Computed values

We ran rev-vdW-DF2 with HSE06 band edges on Ni at an interstitial site (Ni_{i}) in beta-moly disilicide in P6222 (atoms exchanged with reservoirs of the pure elements) (remark: an unsure finite-size correction; a lower state may be missing; not checked against measurements) and found that its defect formation energy E^f for a mid-gap Fermi level is 2.08 eV and its favoured charge state with the Fermi energy at the middle of the band gap is 0.00 e.

We ran RPBE on a single Ir adatom at a close-packed step of Cu(100) (remark: the same calculation in r2SCAN+rVV10 missed its lab check on metal adatoms; the adatom is metastable, as it's lower once it enters or rearranges the surface) and found that its adsorption energy at the step foot, relative to the free atom (negative = bound) is -4.814 eV.

When a Zn-on-B substitution in h-BN is calculated with DD-RSH-CAM (remark: this method missed its lab check), the ε(0/-) − Ev is 2.58 eV and the Ec − ε(0/-) is 4.15 eV.

When the surface reaction between N(CH3)2* and N2H4* giving HN(CH3)2* and NH2NH* on molybdenum (111) is calculated with harmonic transition-state theory on r2SCAN+rVV10//rev-vdW-DF2 (remark: the same calculation in rev-vdW-DF2 missed its lab check on barriers), the base-10 logarithm of the per-site forward rate constant in s⁻¹ at 200 °C and unit coverages is 9.4, the base-10 logarithm of the per-site forward rate constant in s⁻¹ at 300 °C and unit coverages is 10.0, the base-10 logarithm of the per-site forward rate constant in s⁻¹ at 400 °C and unit coverages is 10.5 and the log10(k_rev/s⁻¹) at 300 °C, per site at unit coverages is 5.5.

When a lattice O atom given an initial recoil energy in HfO2 (hafnium(IV) oxide) (monoclinic baddeleyite structure, axes a < b < c, β = 99°, bonded to 4 Hf, 192-atom cell at 0 K, kicked along [-1 0.34 0.28], 20° from pointing at a bonded neighbour, on a line that passes 0.7 Å from the Hf atom 2.0 Å ahead, one trajectory after a recoil of 29.7 eV) is calculated with r2SCAN molecular dynamics (remark: the pseudopotentials are a few % off in the closest collision), the excess potential energy over the defect-free crystal at t = 3.01 fs is 3.83 eV, the excess potential energy over the defect-free crystal at t = 3.65 fs is 6.35 eV, the excess potential energy over the defect-free crystal at t = 5.89 fs is 19.45 eV, the excess potential energy over the defect-free crystal at t = 8.82 fs is 13.87 eV, the excess potential energy over the defect-free crystal at t = 12.27 fs is 7.77 eV and the excess potential energy over the defect-free crystal at t = 18.48 fs is 14.29 eV.

We ran RPBE on Al vacancy in AuAl in P21/m (cell with β = 92°) (remark: the same calculation in r2SCAN missed its lab check on diffusion in compounds) and found that its effective defect formation energy in the stoichiometric compound at 300 °C is 0.67 eV.

We ran r2SCAN+rVV10//rev-vdW-DF2 on CH4(a) → CH3(a) + H(a) on the Ru(0001) surface with a preadsorbed iodine density of 5.9 atoms/nm² (supercell area of 1.02 nm²) (remark: not checked against measurements) and found that its ΔE_rxn (species adsorbed separately) is 0.18 eV.

When the surface step CH2C(CH)CCH(ads) → CH2C(C)CCH(ads) + H(ads) on CsCl-structured RuSi(110) with mixed Ru/Si termination is calculated with RPBE//rev-vdW-DF2 (remark: the surface itself rearranges), the Ea from the adsorbed reactant is 1.17 eV.

When a short-circuited W(110)/Hf0.5Zr0.5O2(001)/W(110) capacitor with a polar Pca2_1 film (8 cation planes thick, ordered alloy, bcc W strained to fit the film, abrupt single-domain model, polarization counted from cubic fluorite, with Y in place of all the outermost cations and 1/2 O removed for each outermost cation at its top interface, polarized away from the top interface, at the interface that the polarization points toward) is calculated with r2SCAN+rVV10 (remark: not checked against measurements), the out-of-plane separation Δz between the film's outermost cations and the electrode's terminating plane is 2.59 angstrom, the vertical buckling in the electrode's terminating layer at the interface is 0.33 angstrom, the Bader charge summed over the near half of the electrode, per interface area is 0.08 e/nm², the average net charge on the film's outermost oxygen atoms from Bader analysis is -1.26 e and the maximum protrusion of film oxygen beyond the film's outermost cations is 0.95 angstrom.

When MgAg2Cd in Fm-3m (r2SCAN structure) is calculated with r2SCAN, the ballistic conductance per unit area across the (001) plane is 0.799 ×10¹⁵ S/m², the ballistic conductance per unit area across the (110) plane is 0.783 ×10¹⁵ S/m² and the ballistic conductance per unit area across the (111) plane is 0.823 ×10¹⁵ S/m².

We ran LAK ΔSCF on r2SCAN geometries on an O atom (neighbours Ga at 1.84 Å (which has 4 O), Zn at 1.99 Å (4 O), In at 2.16 Å (5 O); 2.35 Å from the defect) at an O vacancy holding one H (charge +1; as H on metal; the missing O was bonded to 1 In, 1 Ga and 2 Zn; nearest metals Zn at 2.1 Å, Ga at 2.1 Å, In at 2.1 Å, Zn at 2.3 Å and Zn at 3.3 Å) in amorphous form of InGaZnO4 (remark: not checked against measurements; a learned potential made the glass; without the cell's charged background, about 0.2 eV higher per unit of positive charge) and found that its O 1s core-level shift (CLS) from the mean O binding energy in the pristine film is 0.11 eV.

We ran transition-state theory on optB88-vdW//r2SCAN+rVV10 on the reaction N-H* + HfCl4 → N-HfCl3* + HCl at a full inhibitor layer of HCOOH (bound by HCOOH + NH2* → CHO2* + NH3; 4.3 per nm²) on a-Si3N4 with an areal density of 4.3 per nm² for NH2 and 4.3 per nm² for NH (supercell area 1.16 nm², p_gas = 10 Pa) (remark: not checked against measurements; its edge-sharing tetrahedra may be unusually reactive; one patch of a glass that a learned potential made; the slab has a lower form; with estimated vibrations) and found that its Arrhenius activation energy for reaction from the adsorbed state (250 °C) is 1.71 eV, its log10[k(250 °C)/s⁻¹] for the adsorbed precursor state reacting is -3.3 and its base-10 logarithm of the reactive sticking coefficient, 250 °C is -5.2.

We ran r2SCAN+rVV10 on rescaled r2SCAN geometries on F at an interstitial site (F_{i}) in Ni3Al (trinickel aluminide) in Pm-3m (energetically preferred site, F with 1 Al and 3 Ni neighbors, HF as the F source, H2 released) (remark: not checked against measurements; run without spin, though r2SCAN would give the crystal moments) and found that its E_sol (no ZPE) is 3.55 eV and its energy of dissolution (r2SCAN ZPVE included) is 3.52 eV.

We ran transition-state theory on optB88-vdW//r2SCAN+rVV10 on tricarbonyl(1,3-cyclohexadiene)ruthenium adsorbed on a full inhibitor layer of (dimethylamino)trimethylsilane (bound by SiMe3(NMe2) + H* → SiC3H9* + C2H7N; 0.7 per nm²) on methylated amorphous SiO2 (a model of SiOCH), with 2.8 Si-CH3 and 1.4 OH per nm² (1.45 nm² cell) (remark: not checked against measurements; one patch of a glass that a learned potential made; the slab may have a lower form; with estimated vibrations) and found that its Arrhenius activation energy for molecular desorption (250 °C) is 0.72 eV, its 150 °C rate constant for desorption as the intact molecule, as log10(k/s⁻¹) is 9.4, its 250 °C rate constant for desorption as the intact molecule, as log10(k/s⁻¹) is 11.1 and its 350 °C rate constant for desorption as the intact molecule, as log10(k/s⁻¹) is 12.2.

When gaseous SH(NEt2)⁺ (doublet, cation of: (diethylamido)hydridosulfur) is calculated with ωB97X-D3(BJ), the S–H distance (center to ligand) is 1.347 angstrom, the S-N internuclear distance is 1.632 angstrom and the angle between the S–H and S–N bonds is 96 degrees.

When near-interface oxygen vacancy in a-HfO2/a-In2O3 (1.7 Å into the amorphous HfO2 from interface 2, total charge 0, reaction: the O vacancy + H2 → 2 H on its cations) is calculated with r2SCAN (remark: one path at one site in one model; may include a change elsewhere in the stack; only H's modes are counted; not checked against measurements), the ΔZPE of the forward barrier for H is -0.165 eV, the ΔE_ZPE‡ (forward, D) is -0.117 eV, the ΔE_ZPE,rev (H) is -0.107 eV, the ΔE_ZPE,rev (D) is -0.076 eV, the zero-point energy of the products minus that of the reactants, with hydrogen is -0.058 eV and the ZPE correction to the reaction energy (D) is -0.041 eV.

We ran PBEsol on lanthanum- and titanium-doped Pca2_1 Hf0.5Zr0.5O2 with the two dopants on 6.25% and 3.12% of the cation sites respectively and 1.56% of the O sites vacant for charge compensation (stress-free, one Zr15Hf14La2TiO63 SQS, monodomain, 1 = long axis, 3 = polarization direction with fluorite as the nonpolar reference) (remark: not checked against measurements) and found that its C44 is 78 GPa, its C55 is 70 GPa and its C66 is 104 GPa.

We ran transition-state theory on ωB97M-V//r2SCAN+rVV10 with a CCSD(T) cluster correction on the reaction GeH3* → GeH* + H2(g) (elimination from an adsorbed fragment; the group's H leaves with one of its own H atoms) at the two atoms of one dimer (Si-GeH3 and Si-H) on hydrogen-passivated (2×1) reconstruction of the silicon (001) surface, outside the reaction site (2.36 nm² supercell) (remark: not checked against measurements; a higher saddle may lie on the way; the surface rearranged as it relaxed) and found that its log10 of k in 1/s for the activated step at a temperature of 400 °C is -0.5, its log10 of k in 1/s for the activated step at a temperature of 600 °C is 2.6, its log10 of k in 1/s for the activated step at a temperature of 800 °C is 4.6 and its log10 of k in 1/s for the activated step at a temperature of 1000 °C is 6.0.

We ran HSE06 on interstitial Ru in diamond-cubic Ge in Fd-3m (remark: a lower state may be missing; this method missed its lab check) and found that its q_max (stable charge states) is 1 e and its lowest stable net charge is -1 e.

We ran scalar-relativistic ωB97M-V on the H–Cr pair (neutral atoms, isolated) (lowest electronic state found, head-on collision, vs. center-of-mass energy) (remark: not checked against measurements) and found that its classical turning point at 1000 eV is 0.1474 angstrom and its classical turning point at 3000 eV is 0.0715 angstrom.

When the reaction O-H* + Hf(NMe2)4 → O-Hf(NMe2)3* + HNMe2 (Hf(NMe2)4 = tetrakis(dimethylamido)hafnium) at a full inhibitor layer of bis(dimethylamino)dimethylsilane (bound by SiMe2(NMe2)2 + H* → SiC4H12N* + C2H7N; 2.0 per nm²), less one molecule per cell, on amorphous TiO2 with 4.1 OH per 100 Å² of surface (surface cell area 1.46 nm²) is calculated with rev-vdW-DF2//r2SCAN+rVV10 (remark: not checked against measurements; one patch of a glass that a learned potential made), the reaction energy from the separated reactants to the adsorbed products is -1.76 eV and the reaction energy to the fully separated products, referenced to the separated reactants is -1.22 eV.

We ran HISS on a-InGaZnO (In:Ga:Zn = 4:2:3) with one O atom replaced by F (site average) (remark: a learned potential made the glass; not checked against measurements) and found that its reaction energy ΔE for V_O (charge 0) + ½F2 → filled site (charge +1) with EF at the conduction band minimum (negative if favourable) is -4.64 eV.

We ran transition-state theory with Eckart tunneling on PBE0-D3(BJ)//ωB97X-D3(BJ) on the gas-phase insertion ZrF4 + SiH2 → Zr(SiH2F)F3 (remark: the same calculation in ωB97M-V missed its lab check on rates; in ωB97M-V at 300 °C it's limited by collisions, so only an upper bound; overstated, as the saddle lies below the reactants; may be far slower at low pressure) and found that its log10 of the high-pressure-limit rate constant (cm³ molecule⁻¹ s⁻¹) at 100 °C is -9.4, its log10 of the high-pressure-limit rate constant (cm³ molecule⁻¹ s⁻¹) at 200 °C is -9.3, its log10 of the high-pressure-limit rate constant (cm³ molecule⁻¹ s⁻¹) at 300 °C is -9.3 and its log10 of the high-pressure-limit rate constant (cm³ molecule⁻¹ s⁻¹) at 400 °C is -9.2.

When gaseous RuH2(CO)2 (name: dicarbonyldihydridoruthenium) is calculated with ωB97M-V//ωB97X-D3(BJ), the weight of Ru-centered 4d orbitals in the relaxed anion's excess-electron orbital is 81 %, the weight of O-centered 2p orbitals in the relaxed anion's excess-electron orbital is 9 %, the weight of C-centered 2p orbitals in the relaxed anion's excess-electron orbital is 9 % and the r_rms (added-electron orbital, anion at its optimized geometry) is 1.4 angstrom.

We ran ωB97X-D3(BJ) on the oxidative addition MoCl4(g) + NH3(g) → MoH(NH2)Cl4(g) and found that its entropy of activation at 298 K and 1 bar relative to the separated reactants on the triplet path is -146.6 J/(mol K) and its ZPE(TS) − ZPE(separated reactants) for the triplet channel is -1.2 kJ/mol.

When a C-on-Al substitution (CAl) in 2H-aluminium nitride (1E20 defects/cm3 of charge -1, C relaxes away from the ideal site, no phonon scattering by carriers, direction-averaged) is calculated with HSE06 (partly with r2SCAN force constants) + T-matrix and Boltzmann transport (remark: the same calculation in r2SCAN missed its lab check on dopants that give free carriers), the κ_lat at 300 K with the defects modeled as pure mass disorder is 297 W/m·K.

When Ti on Ga's site next to a vacancy of Ga in β-Ga2O3 in C2/m (charge 0, spin 1, on the Ga site with 4 O at a mean 1.84 Å and the Ga site with 4 O at a mean 1.84 Å, about C2h symmetry, nucleus: Ga with 4 O at 1.83 to 1.86 Å, 4.28 Å from the atom with the most spin, mean of 2 alike) is calculated with r2SCAN on HSE06 geometries (remark: the isotropic part lacks core polarization; in a test radical the isotropic part was over 25% off the all-electron value), the isotropic hyperfine parameter a(⁶⁹Ga) is -2.82 MHz and the ⁶⁹Ga anisotropic hyperfine parameter b (A∥ = a + 2b) is 0.17 MHz.

We ran transition-state theory on r2SCAN+rVV10 (no better than guessing on published processes) on the initial uptake of dicarbonyl(methylcyclopentadienyl)(nitrosyl)molybdenum after the inhibitor (dimethylamino)trimethylsilane (100 Pa; a full layer wherever it stays) on bare Mo(110) versus amorphous Si3N4 with surface densities of 4.3 nm⁻² NH2 and 4.3 nm⁻² NH (10 Pa precursor partial pressure) (remark: this method missed its lab check on sticking probabilities; first steps on ideal surfaces, not a film's selectivity; one patch of a glass that a learned potential made; the slab has a lower form; this approach missed its lab check on selectivity; uptake on Mo(110) is rough) and found that its log10 of the uptake rate ratio of Mo(110) to Si3N4 at 150 °C is 6.7, its log10 of the uptake rate ratio of Mo(110) to Si3N4 at 250 °C is 5.4 and its log10 of the uptake rate ratio of Mo(110) to Si3N4 at 350 °C is 4.5.

We ran RPBE//rev-vdW-DF2 on CO/Ni(111) (remark: the same calculation in rev-vdW-DF2 missed its lab check) and found that its E_ads (negative if bound) is -1.48 eV and its formation energy (gas-phase references: CH4, H2O, H2) is 1.24 eV.

We ran optB88-vdW//rev-vdW-DF2 on the reaction C2* → 2 C* on Al/Ir-terminated IrAl(110) (remark: the same calculation in rev-vdW-DF2 missed its lab check; the surface itself rearranges; only an estimate, as no saddle converged) and found that its Ea from the adsorbed reactant is 2.31 eV.

We ran scalar-relativistic ωB97M-V on the Ca–Os pair (neutral atoms, isolated) (ΔE = E_pair − ΣE_atom, lowest electronic state identified) (remark: not checked against measurements; lacks spin-orbit coupling, which matters here) and found that its interaction potential at an internuclear distance of 1.6 Å is 6.601 eV, its interaction potential at an internuclear distance of 1.8 Å is 1.947 eV, its interaction potential at an internuclear distance of 2 Å is 0.313 eV and its interaction potential at an internuclear distance of 2.2 Å is -0.508 eV.

We ran TASK on a Si dangling bond (backed by three N) near the interface of SiO2 on Si3N4 (model 2) (2.3 Å into the amorphous Si3N4 from interface 1) (remark: one site in one model; shallow levels aren't counted) and found that its equilibrium trap charge state with EF at Ev of a-Si3N4 is 1 e and its q at EF = E_CBM of amorphous Si3N4 is -1 e.